Formula	Case	Method	Remark	log10 of the site-normalised net rate (s⁻¹) at 150 °C, parallel reactions not considered	log10 of the site-normalised net rate (s⁻¹) at 250 °C, parallel reactions not considered	log10 of the site-normalised net rate (s⁻¹) at 350 °C, parallel reactions not considered
amorphous SiO2 with 4.1 OH per 100 Å² of surface	reaction O-H* + HfCl4 → O-HfCl3* + HCl at a full inhibitor layer of (dimethylamino)trimethylsilane (bound by SiMe3(NMe2) + H* → SiC3H9* + C2H7N; 2.8 per nm²), 10 Pa gas pressure, 1.45 nm² cell	transition-state theory on HSE06-D3(BJ)//r2SCAN+rVV10	not checked against measurements; one patch of a glass that a learned potential made; the slab has a lower form; with estimated vibrations	-9.8	-8.1	-7.0